Computed values

Within GW (G₀W₀@r2SCAN), Al₂Te₂Se in Cmc2₁ (start: r²SCAN) is found to have a calculated band gap of 3.0 eV.